CaNiAg4 (space group P-6m2) was studied in PBEsol (remark: without LO-TO splitting), where its highest-frequency Γ mode without LO–TO splitting equals 246 cm⁻¹. orthorhombic Sr₂Ag (space group Pnnm, orthorhombic) (at 1 GPa) was studied in PET-OMat-S (machine-learned potential) (remark: without LO-TO splitting), where its highest-frequency Γ mode without LO–TO splitting equals 136 cm⁻¹. Within PET-OMat-S+D3(BJ) (machine-learned potential), orthorhombic CdGePSb (space group I2₁2₁2₁, orthorhombic) (remark: without LO-TO splitting) is found to have a highest-frequency Γ mode without LO–TO splitting of 332 cm⁻¹. Within PBEsol, orthorhombic Pd₄Al₃ (space group Immm, orthorhombic) (remark: without LO-TO splitting) is found to have a highest-frequency Γ mode without LO–TO splitting of 344 cm⁻¹. Within HSE03, rhombohedral thallium arsenic selenide (space group R3m, rhombohedral) (at 1 GPa) (remark: without LO-TO splitting) is found to have a highest-frequency Γ mode without LO–TO splitting of 248 cm⁻¹. cubic TiNiZnIn (space group F4̄3m, cubic) was studied in MACE-MPA-0 (machine-learned potential) (remark: without LO-TO splitting), where its highest-frequency Γ mode without LO–TO splitting equals 195 cm⁻¹. Within PBEsol, monoclinic Sr₂ZnPBi (space group P2₁/m, monoclinic) (remark: without LO-TO splitting) is found to have a highest-frequency Γ mode without LO–TO splitting of 363 cm⁻¹. Within rev-vdW-DF2, PtPd2Cd (space group P4/mmm) (remark: without LO-TO splitting) is found to have a highest-frequency Γ mode without LO–TO splitting of 200 cm⁻¹. cubic CaRuPdIn (space group F4̄3m, cubic) was studied in PBEsol (remark: without LO-TO splitting), where its highest-frequency Γ mode without LO–TO splitting equals 227 cm⁻¹. triclinic CaMg₃Bi₂N₆ (space group P1, triclinic) was studied in PBEsol (remark: without LO-TO splitting), where its highest-frequency Γ mode without LO–TO splitting equals 651 cm⁻¹. orthorhombic VZn₅ (space group Cmmm, orthorhombic) was studied in HSE06 (remark: without LO-TO splitting), where its highest-frequency Γ mode without LO–TO splitting equals 263 cm⁻¹. Cd4SeTe3 (space group Cmmm) was studied in HSE06 (remark: without LO-TO splitting), where its highest-frequency Γ mode without LO–TO splitting equals 128 cm⁻¹. LaLu2In3 (space group P4/mmm) was studied in PET-OMat-S (machine-learned potential) (remark: without LO-TO splitting), where its highest-frequency Γ mode without LO–TO splitting equals 119 cm⁻¹. Within r2SCAN+rVV10, rhombohedral Sn₂Pb₃SeTe₄ (space group R3m, rhombohedral) (remark: without LO-TO splitting) is found to have a highest-frequency Γ mode without LO–TO splitting of 136 cm⁻¹. Within PBEsol, monoclinic AgHfNbO₅ (space group C2/c, monoclinic) (remark: without LO-TO splitting) is found to have a highest-frequency Γ mode without LO–TO splitting of 893 cm⁻¹. HfAg5 (space group P4/mmm) (-1% biaxial strain in the (001) plane) was studied in r²SCAN (remark: without LO-TO splitting), where its highest-frequency Γ mode without LO–TO splitting equals 163 cm⁻¹. Within PBEsol, tetragonal Fe₂CoZn (space group P4mm, tetragonal) (remark: without LO-TO splitting) is found to have a highest-frequency Γ mode without LO–TO splitting of 293 cm⁻¹. Within r²SCAN, trigonal In₂AlN₂As (space group P3m1, trigonal) (on the lattice of In2AlN2P) (remark: without LO-TO splitting) is found to have a highest-frequency Γ mode without LO–TO splitting of 755 cm⁻¹. trigonal CsK₂Br₃ (space group P3̄m1, trigonal) was studied in r²SCAN (remark: without LO-TO splitting), where its highest-frequency Γ mode without LO–TO splitting equals 143 cm⁻¹. Mg2CdZn3O6 (space group P3m1) (-0.8% biaxial strain in the (10-10) plane) was studied in PBEsol (remark: without LO-TO splitting), where its highest-frequency Γ mode without LO–TO splitting equals 612 cm⁻¹. Within vdW-DF2, hexagonal CaHOBr (space group P6₃mc, hexagonal) (remark: without LO-TO splitting) is found to have a highest-frequency Γ mode without LO–TO splitting of 3457 cm⁻¹. Within r2SCAN+D3(BJ), monoclinic WMo₂S₄Te₂ (space group Cm, monoclinic) (-1% uniaxial strain along [010]) (remark: without LO-TO splitting) is found to have a highest-frequency Γ mode without LO–TO splitting of 432 cm⁻¹. Within PBEsol, rhombohedral BaPt₂Ni (space group R3̄m, rhombohedral) (remark: without LO-TO splitting) is found to have a highest-frequency Γ mode without LO–TO splitting of 208 cm⁻¹. trigonal BiTeF (space group P3m1, trigonal) (+0.8% uniaxial strain along [11-20]) was studied in SevenNet-0+D3(BJ) (machine-learned potential) (remark: doubtful: it relaxed to a cell whose proportions differ from the given one's by over 8%; without LO-TO splitting), where its highest-frequency Γ mode without LO–TO splitting equals 171 cm⁻¹. trigonal Tl₂AgRhH₆ (space group P3̄m1, trigonal) was studied in HISS (remark: without LO-TO splitting), where its highest-frequency Γ mode without LO–TO splitting equals 1890 cm⁻¹. Within HSE06, La6LuScO2 (space group Fm-3m) (-0.5% biaxial strain in the (001) plane) (remark: without LO-TO splitting) is found to have a highest-frequency Γ mode without LO–TO splitting of 301 cm⁻¹. Within HSE06, tetragonal InGaS₂ (space group I4/mcm, tetragonal) (remark: without LO-TO splitting) is found to have a highest-frequency Γ mode without LO–TO splitting of 401 cm⁻¹. tetragonal BeMgSn₂P₄ (space group I4̄2m, tetragonal) was studied in PBEsol (remark: without LO-TO splitting), where its highest-frequency Γ mode without LO–TO splitting equals 553 cm⁻¹. Within r²SCAN, dhcp Pd (space group P63/mmc) (+0.8% uniaxial strain along [11-20]) (remark: without LO-TO splitting) is found to have a highest-frequency Γ mode without LO–TO splitting of 220 cm⁻¹. Within PBEsol, orthorhombic MgCd₂Te₃ (space group Cmc2₁, orthorhombic) (on the lattice of MgHg2Te3) (remark: without LO-TO splitting) is found to have a highest-frequency Γ mode without LO–TO splitting of 244 cm⁻¹. Within r²SCAN, LaLuSi2O7 (space group C2) (remark: without LO-TO splitting) is found to have a highest-frequency Γ mode without LO–TO splitting of 992 cm⁻¹. Within SevenNet-0 (machine-learned potential), In3Ga2As2Bi3 (space group R3m) (on the lattice of In3Ga2As2Sb3) (remark: without LO-TO splitting) is found to have a highest-frequency Γ mode without LO–TO splitting of 216 cm⁻¹.